Simulation summary

amorphous InGaZnO_x (In/Ga/Zn molar ratio 3/1/1), O atom (bonded to 4 Zn; 3.07 Å from the defect) at interstitial H (charge +1; as a hydroxyl; nearest metals Zn at 2.4 Å, Zn at 2.4 Å, In at 2.6 Å, Zn at 2.8 Å and Zn at 2.9 Å) / DFT-r2SCAN (remark: such values missed their lab check; a learned potential made the glass) / ¹⁷O C_Q -0.34 MHz / asymmetry η_Q of the quadrupole coupling tensor 0.26
Ru (0001), bare, HfCl4 adsorbed on a full inhibitor layer of pentanenitrile (bound by BuCN → C5H8N* + ½ H2; 2.5 per nm²), slab cell with a surface area of 1.57 nm² / transition-state theory on rev-vdW-DF2//r2SCAN+rVV10 (remark: not checked against measurements; the inhibitors move aside, over an unknown barrier; with estimated vibrations) / Arrhenius desorption activation energy of the intact molecule at 250 °C 1.86 eV / log10 of the first-order rate constant for molecular desorption in s⁻¹ at 150 °C -4.5 / log10 of the first-order rate constant for molecular desorption in s⁻¹ at 250 °C -0.3 / log10 of the first-order rate constant for molecular desorption in s⁻¹ at 350 °C 2.6
β-trisilicon tetranitride, defect pair of carbon substituting for nitrogen and a nitrogen-site vacancy (CN–VN), charge -1, spin 1/2, on the N site with 3 Si at a mean 1.73 Å and the N site with 3 Si at a mean 1.74 Å, about Cs symmetry, nucleus: Si with 3 N at 1.75 to 1.77 Å, with the most spin / DD-PBE0 on HSE06 geometries / spin density integrated over the atom's Voronoi cell 0.429 electrons
polar orthorhombic (Pca21) ZrO2 with Ca on 3.12% of the cation sites and compensating vacancies on 1.56% of the O sites, (111) film at -3% biaxial strain, one quasi-random Zr31CaO63 cell, single domain, axis 1 the long one and 3 along the polarization as counted from fluorite / DFT-r2SCAN (remark: not checked against measurements) / 33 component of the piezoelectric stress tensor e -2.45 C/m2 / 31 component of the piezoelectric stress tensor e -0.95 C/m2 / 32 component of the piezoelectric stress tensor e -2.45 C/m2 / 15 component of the piezoelectric stress tensor e -0.10 C/m2 / 24 component of the piezoelectric stress tensor e 0.79 C/m2
cyclo-[CH(SiH)CHCHCHCH] on Si-terminated NiSi2(111) / rev-vdW-DF2 / shortest Si-Ni distance (adsorbate Si, surface Ni) 2.36 Å / minimum Si-Si bond length between adsorbate and surface 2.40 Å / shortest C-Si distance (adsorbate C, surface Si) 1.96 Å / d(Si–H) in the adsorbate 1.50 Å / d(Si–C) in the adsorbate 1.93 Å / largest C-C bond length inside the adsorbate 1.59 Å
SiBrCl3 adsorbed on the Si-terminated C54 TiSi2(111) surface / rev-vdW-DF2 / d(Cl–Si) in the adsorbate 2.04 Å / d(Si–Br) in the adsorbate 2.21 Å
Ta(NMe2)5 adsorbed on a free monolayer of MoS2, with one top S in 16 missing, molecular adsorption, coverage 0.72 nm⁻² / r2SCAN+rVV10 (remark: the gap nearly closes, so it's sensitive to the cell and method) / minimum non-bonding separation of adsorbate H from surface S 2.78 Å
amorphous HfO2 with 6.7 OH/nm², reaction C6H11O* + H* → C6H12O at a full inhibitor layer of 3-hexyne (bound by hexyne + H* → C6H11*; 2.5 per nm²), slab cell with a surface area of 1.19 nm² / r2SCAN+rVV10 (remark: one patch of a glass that a learned potential made) / H–O separation at the saddle point for the bond that forms 1.20 Å / d_TS(O–H) of the bond cleaved in the reaction 1.23 Å / d_TS(O–Hf) of the bond cleaved in the reaction 2.24 Å / TS imaginary frequency (lower bound) 903 cm^-1 / zero-point energy correction to the activation energy -0.10 eV
the reaction Ta((CH3)3CN)(N(CH3)2)N* → Ta((CH3)3CN)(N(CH3)2)* + N* on N-terminated ε-TaN(10-11) / RPBE//rev-vdW-DF2 (remark: this method puts whole depositions too far uphill) / ΔE_rxn (species adsorbed separately) 0.57 eV
a free-standing (001) film of 6 cation layers cut from tetragonal (P42/nmc) Hf0.5Zr0.5O2, indexed on a 3.6 × 3.6 × 5.2 Å cell, Hf and Zr in alternate planes, with 2 HF taken up on each face per 26 Å² cell / r2SCAN+rVV10 (remark: not checked against measurements; it may have no barrier to the lower form; sensitive to the arrangement of H; only metastable; the k-mesh can miss a band edge) / average bulk-based EA of the two surfaces 3.23 eV
one In solute atom at a substitutional site 4.0 Å under the FM Co(0001) surface / r2SCAN+rVV10 on rescaled rev-vdW-DF2 geometries (remark: the same calculation in rev-vdW-DF2 missed its lab check on pure metals) / incorporation energy of In in place of Co (In supplied by gaseous InH3 minus 3/2 H2, removed atom added to the ferromagnetic Co crystal) -0.76 eV
amorphous AlOF (a-AlOF), top Al atom (originally bonded to 4 F and 2 O) carrying 3 Cl (the surface has 3 F fewer), rebuilt surface structure, A_cell = 1.39 nm² / r2SCAN+rVV10 (remark: a state may be metastable; one site of one small amorphous model) / Bader partial charge on the aluminum atom 2.56 e / combined Bader charge of the ligands -2.47 e / displacement of the Al atom away from the surface -0.10 Å / minimum bond length of the Al atom to the surface 1.84 Å / residual coordination number of the Al atom to the surface 3